According to PBE, Mg2GeSiO6 [Cc] (+2.4% uniaxial strain along [010]) has a mean electron effective mass of 0.44 electron masses.